thermal ALD of Ru on Ru(0001) using Ru(acac)2(CO)2 and NH3, doses: 10 Pa for 2 s then 100 Pa for 10 s, with 5 s purges, acac: acetylacetonate | a mean-field microkinetic model on r²SCAN+rVV10//rev-vdW-DF2 (worse than guessing on published processes) (remark: this model missed its lab check; the model has no sink for the precursor's carbon, so any that stays limits growth; no growth of Ru, with solid C favoured; that may be false, as this functional puts deposition too far uphill) | net Ru GPC at 100 °C: 0.00 atoms/nm² | net Ru GPC at 200 °C: 0.00 atoms/nm² | net Ru GPC at 300 °C: 0.0085 atoms/nm²